Q: What does LAK + Boltzmann transport with a constant mean free path give for CrB-type SiSr [Cmcm] (relaxed using the r2SCAN functional, c the shortest axis and b the longest) (remark: not checked against measurements)?
A: The orbital contribution to the transverse MR ratio (3-axis avg., B·λ = 100 T·nm) is 1.4 %, the orbital contribution to the transverse MR ratio (3-axis avg., B·λ = 1000 T·nm) is 70 %, the orbital Δρ∥/ρ0 averaged over three axes at Bℓ = 100 T·nm is 0.36 % and the orbital Δρ∥/ρ0 averaged over three axes at Bℓ = 1000 T·nm is 8.4 %.

Q: What does r²SCAN+rVV10 give for the ligand transfer F* + SiCl4 → Cl* + SiFCl3, which hands Cl to a top Ga atom (originally bonded to 3 F and 2 O; already with 2 Cl in place of as many F) on F-terminated β-Ga2O3(010) (11.6 F/nm²) (simulation cell with a 1.37 nm² cross-section parallel to the surface) (remark: the surface is metastable, as it has a lower form)?
A: The transition-state Bader charge of the reacting F atom is -0.75 e, the transition-state Bader charge of the reacting Ga atom is 1.93 e, the transition-state Bader charge of the reacting Si atom is 3.00 e and the transition-state Bader charge of the reacting Cl atom is -0.75 e.

Task: estimate the scalar-relativistic r²SCAN result for a pair of neutral V and Ni atoms in vacuum (zero of energy at infinitely separated atoms, lowest electronic state obtained) (remark: not checked against measurements).
Answer: interaction energy at a separation of 0.2 Å 11730.8 eV, interaction energy at a separation of 0.25 Å 7115.1 eV, interaction energy at a separation of 0.3 Å 4567.1 eV, interaction energy at a separation of 0.35 Å 3095.1 eV, interaction energy at a separation of 0.4 Å 2195.5 eV and interaction energy at a separation of 0.45 Å 1575.0 eV

Task: estimate the r²SCAN+rVV10 result for AlCl3 precursor or reactant on an unpassivated β-Mo2N(001) surface (0.69 intact molecules per nm²) (remark: the surface is metastable, as it has a lower form).
Answer: shortest bond length between an Al atom of the adsorbate and an Mo atom of the surface 2.67 angstrom, shortest bond length between an Cl atom of the adsorbate and an Mo atom of the surface 2.54 angstrom and largest change in Al–Cl bond distance upon adsorption 0.220 angstrom

Task: estimate the HSE result for Al-site Ge in AlN (total magnetization (μB): 0 for q = +1, 1 for q = 0) (remark: one charge is never the lowest (negative U); such energies were too low in their lab check).
Answer: vertical optical ionization energy, electron to the conduction band, initial charge state 0 1.89 eV and Eem^vert (h⁺ capture, initial q = 0) 3.70 eV

Task: estimate the PBE0-D3(BJ)//ωB97X-D3(BJ) result for gaseous Si(iBu)Cl3 (name: trichloro(isobutyl)silane) (remark: not checked against measurements).
Answer: VIE 10.46 eV, first adiabatic ionization energy 9.68 eV and VDE of the anion 2.54 eV

Task: estimate the r²SCAN+rVV10//rev-vdW-DF2 result for *CHCHC(C)O → *CCHC(C)O + *H over Mo(321) (remark: the same calculation in rev-vdW-DF2 missed its lab check).
Answer: reaction barrier measured from the adsorbed reactant 0.51 eV

Q: What does GGA-PBEsol give for polar orthorhombic (Pca21) ZrO2 with Y on 6.25% of the cation sites, Ge on 3.12% of the cation sites and compensating vacancies on 1.56% of the O sites (stress-free, one quasi-random Zr29Y2GeO63 cell) (remark: not checked against measurements)?
A: The B_VRH is 191 GPa and the VRH shear modulus is 85 GPa.

Task: estimate the CCSD(T)//PBE0-D3(BJ) result for the gas-phase reaction GaH2(NHMe) → GaH3 + HN=CH2 (remark: not checked against measurements).
Answer: ΔrH(298 K) 159.3 kJ mol⁻¹

Q: What does r²SCAN+rVV10 give for one Ne atom in low-k organosilicate glass (SiCOH) with a 2:3 CH3:Si ratio (Si27C18O45H54 supercell) (single-cell bottleneck, center-to-nearest-atom distance 1.65 Å in the pristine glass, closest approach 2.28 Å between Ne and H) (remark: the glass is a bond-switching model; the top is approximate, as no saddle converged)?
A: The diffusion jump length λ is 2.7 angstrom, the maximum displacement of any glass atom between the initial and final states of the hop is 0.7 angstrom, the single-jump Ea from the less stable side (coarser settings) is 0.00 eV and the energy barrier for that single jump from its lower-energy side at coarser settings is 0.11 eV.

Task: estimate the PBE0-D3(BJ)//ωB97X-D3(BJ) result for the Si(CF3)Cl2 + Cl⁻ channel of DEA to gaseous Si(CF3)Cl3 (remark: not checked against measurements).
Answer: thermodynamic threshold energy at 0 K 1.10 eV

Q: What does HSE06-D3//r²SCAN+rVV10 give for MeNH2 adsorbed on amorphous Al2O3 with 7.2 OH per nm² (0.90 intact molecules per nm²) (remark: not checked against measurements; one small patch, and a learned potential made the glass; the surface is metastable, as it has a lower form)?
A: The adsorption energy E_ads (negative = exothermic) is -1.39 eV.

Q: What does PBEsol ΔSCF on r²SCAN+rVV10 geometries give for a Cl atom (bonded to Zr; one of 2 alike) of intact adsorbed ZrCl4 on (111) surface of iridium with 25% of its fcc hollows occupied by oxygen in a 2×2 superstructure (coverage = 0.98/nm2) (remark: its lab check passed, but had no case like this)?
A: The chlorine 2p3/2 electron binding energy below the Fermi level after calibration against a single experimental peak is 197.93 eV.

Task: estimate the r²SCAN result for a Zn atom (bonded to 4 O; to 5 O without the defect; 3.92 Å from the defect) at an O vacancy holding one H (charge -1; as H on metal; the missing O was bonded to 1 In, 1 Ga and 2 Zn; nearest metals Ga at 1.9 Å, In at 2.2 Å, Zn at 2.2 Å, Zn at 2.7 Å and Zn at 3.6 Å) in amorphous InGaZnO4 (cooled at 270 K/ps) (remark: such values missed their lab check; a learned potential made the glass; it may ionize in a larger cell; metals trap two of the electrons, and in HSE06 such forms are almost never as stable as charge +1).
Answer: ⁶⁷Zn quadrupolar coupling constant C_Q 27.7 MHz and asymmetry parameter η of the electric field gradient tensor 0.46

Q: What does r²SCAN with HSE06 band edges give for a Na interstitial defect in α-N4Si3 (growth conditions chosen to minimise the dopant's formation energy, Na chemical potential -0.59 eV referenced to the element) (remark: a lower state may be missing; not checked against measurements)?
A: The ΔEf(q = +1) with the Fermi energy at the VBM is -2.79 eV and the defect formation energy with EF halfway between the VBM and CBM is 0.28 eV.

Q: What does r²SCAN ΔSCF on r²SCAN+rVV10 geometries give for a C atom (bonded to 2 H and O, and to Ni of the surface) of intact adsorbed HCHO on clean NiAl(110) slab (coverage = 1.08/nm2) (remark: not checked against measurements)?
A: The ΔBE(C 1s) vs. C bonded to 2 H and O in HCHO(g) (adsorbate-free surface work function added) is -5.43 eV, the initial-state part of the C 1s shift (relative to C bonded to 2 H and O in gaseous HCHO, after adding the adsorbate-free surface's work function) is -0.82 eV and the final-state (screening) part of the C 1s shift (relative to C bonded to 2 H and O in gaseous HCHO, after adding the adsorbate-free surface's work function) is -4.61 eV.

Q: What does LDA give for polar orthorhombic (Pca21) ZrO2 with Gd on 6.25% of the cation sites and compensating vacancies on 1.56% of the O sites ((001) film with εxx = εyy = -1% in the film plane, one Zr30Gd2O63 SQS supercell, homogeneous reversal via space group Pbcm, O atoms traversing the cation planes) (remark: the same calculation in r2SCAN+rVV10 missed its lab check; real films switch at far lower fields)?
A: The ideal coercive field from the steepest point of the switching energy profile, forward is 17.4 MV/cm and the intrinsic coercive field from max. dE/dP along the path, backward switching is 17.3 MV/cm.

Q: What does ωB97M-V/SMD//B3LYP-D4 give for the first intermediate in the aqueous cleavage of the Si-O bond of SiF3-OSi(OSiH3)3 (a cluster model of SiO2) by F⁻ (3 further explicit waters, etchant at 1 mol/L, associative path; at this point: adduct)?
A: The Wiberg bond index of the Si–O bond to the leaving group is 0.68, the IAO charge on the central Si atom is 2.04 e and the leaving-oxygen IAO charge is -1.02 e.

Q: What does scalar-relativistic CCSD(T) give for an isolated pair of neutral Cs and Bi atoms (lowest electronic state found, classical scattering by the repulsive part of the potential, by centre-of-mass energy) (remark: not checked against measurements)?
A: The momentum-transfer cross section at 100 eV is 6.75 Å², the momentum-transfer cross section at 300 eV is 4.26 Å², the momentum-transfer cross section at 1000 eV is 2.43 Å² and the momentum-transfer cross section at 3000 eV is 1.34 Å².

Task: estimate the transition-state theory on rev-vdW-DF2//r²SCAN+rVV10 result for the etch step (*O)3Si(OCH3) + HCl(g) → (*O)3SiCl + CH3OH(g) (HCl replacing OCH3) on OH-terminated SiO2(101) (α-cristobalite, single silanols, 4.9 OH nm⁻²) (computational cell spanning 1.63 nm² in the surface plane) (remark: r2SCAN+rVV10 missed its lab check on barriers).
Answer: decadic logarithm of the barrier-crossing frequency per vacant site in s⁻¹ from the gas at 1 Torr and 25 °C -12.7, decadic logarithm of the barrier-crossing frequency per vacant site in s⁻¹ from the gas at 1 Torr and 250 °C -6.5, decadic logarithm of the barrier-crossing frequency per vacant site in s⁻¹ from the gas at 1 Torr and 600 °C -3.2, log10 of the rate constant in s⁻¹ for reaction from the adsorbed state at 25 °C -9.5, log10 of the rate constant in s⁻¹ for reaction from the adsorbed state at 250 °C -0.2 and log10 of the rate constant in s⁻¹ for reaction from the adsorbed state at 600 °C 4.7

Task: estimate the PBEsol on rescaled r²SCAN geometries result for an unsupported Ø 0.42 nm nanowire with [100] axial orientation, made of CoSi2 [Fm-3m] (6-atom Co2Si4 repeat unit).
Answer: density of states at the Fermi level 0.518 states/(eV atom)

Task: estimate the rev-vdW-DF2 result for an adlayer of Al(CH3) on Al-terminated Al3Ta(110) (1.4 nm² cell) (remark: not checked against measurements).
Answer: average formation energy per adsorbate at a coverage of 12.2 nm⁻², relative to bulk Al and gas-phase CH4 and H2 0.70 eV

Q: What does HSE06 on r²SCAN geometries give for an In atom (bonded to 5 O; 2.62 Å from the defect) at an O vacancy holding two H (charge +2; as one H on metal and a hydroxyl; the missing O was bonded to 1 In, 1 Ga and 2 Zn; nearest metals Zn at 1.8 Å, Zn at 2.0 Å, Ga at 2.2 Å, In at 2.9 Å and Zn at 3.3 Å) in amorphous indium gallium zinc oxide with an atomic ratio of In:Ga:Zn = 2:1:2 (remark: such values missed their lab check, which had only other elements; a learned potential made the glass; the sign means little, as η is near 1)?
A: The indium-115 quadrupolar coupling C_Q is -196 MHz.

Task: estimate the HSE06-D3(BJ)//r²SCAN+rVV10 result for the reaction SiH3Cl(g) → SiH3* + Cl* (dissociative adsorption; SiH3 goes to the Ge atom and Cl to the Si atom) at the two atoms of one dimer (bare Si and bare Ge) on otherwise H-covered Si(001)-2×1 (2.36 nm² cell) (remark: r2SCAN+rVV10 missed its lab check on barriers).
Answer: forward reaction barrier from the adsorbed state 0.19 eV, ETS − E(separated reactants) -0.34 eV, reverse barrier height Eb,rev 1.98 eV and Ea,overall (largest energy increase from any state to a later one) 0.19 eV